First-principles data

| Formula | Space group | Case | Method | Remark | Result | measured |
|---|---|---|---|---|---|---|
| HfAl₃ | Pm-3m | pressure: 12 GPa | HSE06 | without LO-TO splitting | highest optical phonon frequency at Γ 371 cm⁻¹ | - |
| SrMgYWO₆ | Cm | - | HSE06 | - | heat of formation -2.68 eV/atom | - |
| V2Os | P-3m1 | on the lattice of Nb2Os | r2SCAN | - | mean distance to the closest neighbouring atom 2.742 Å; average of the 8 shortest interatomic distances from the V site 2.775 Å | - |
| CoGa₂ | P4/mmm | - | r2SCAN | - | out-of-plane (c-axis) ρλ product 16.20 10⁻¹⁶ Ω m² | - |
| Sb₂Se₂Te | R-3m | uniaxial strain ∥ [11-20]: -1% | r2SCAN+D3(BJ) | - | mean lateral strain ε_lat 0.340 % | - |
| BaMg2O3 | Immm | at 4 GPa | r2SCAN | - | a 3.558 Å; lattice parameter b 4.126 Å; lattice parameter c 10.43 Å; crystallographic density D_x 5.073 g/cc; mean distance to the closest neighbouring atom 2.126 Å; minimum distance from Mg to its nearest neighbors 1.995 Å | - |
| BaBeGeO₄ | Cm | in the unit cell of BaBeSiO₄ | HSE06 | - | mean distance to the closest neighbouring atom 1.758 Å; average of the 4 shortest interatomic distances from the Ge site 1.730 Å | - |
| CoPt₃O₆ | Cmmm | pressure: 4 GPa | r2SCAN | not the ground state | frequency of the lowest Γ-point optical mode (negative values denote imaginary frequencies) 114.2 cm⁻¹ | - |
| AlAsO₄ | Cmcm | - | r2SCAN | - | crystallographic density D_x 4.390 g/cc; mean distance to the closest neighbouring atom 1.706 Å; a 5.304 Å; lattice parameter b 7.874 Å; lattice parameter c 6.010 Å; average of the 4 shortest interatomic distances from the As site 1.690 Å | AlAsO4 (alarsite, P3121): density = 3.32 g/cm³ |
| Mo₃Cr | Immm | - | HISS | - | computed band-gap energy 0.00 eV | - |
| V | Pm-3n | - | LDA | - | average DOS within approximately ±0.4 eV of the Fermi level 1.458 states/eV per atom | - |
| Ru2CuAl3 | P4/mmm | - | HSE06 | - | elastic constant C33 323.0 GPa; elastic constant C44 104.7 GPa; polycrystalline Poisson's ratio ν (Hill average) 0.246; longitudinal acoustic velocity (polycrystalline average) 6.693 km s⁻¹; isotropic aggregate V_S 3.886 km s⁻¹; Θ_D (elastic) 543.3 K | - |